ωB97X-D3(BJ) gives the gas-phase reaction MoCl5 + B(OH)(OSiH3)2 → Mo(OB(OSiH3)2)Cl4 + HCl (second reactant: a molecular model of boron's hydroxyl; surface modeled: silica) a Mo-Cl distance (reacting bond in the first reactant) of 2.28 Å, a Mo-Cl Mayer bond order (reacting bond in the first reactant) of 1.13, a Hirshfeld charge on the Mo in the first reactant of 0.65 e, a H-O distance (reacting bond in the second reactant) of 0.96 Å and a H-O Mayer bond order (reacting bond in the second reactant) of 0.91. ωB97X-D3(BJ) gives the entrance complex for the MoO2Cl + CH3Cl abstraction channel of the gas-phase MoO2Cl2 + CH3 reaction (in the doublet electronic state) a Mo-Cl distance (bond that the reaction breaks) of 2.26 Å, a Mo-Cl Mayer bond order (bond that the reaction breaks) of 0.99, a C-Cl distance (bond that the reaction forms) of 3.29 Å and a C-Cl Mayer bond order (bond that the reaction forms) of 0.00.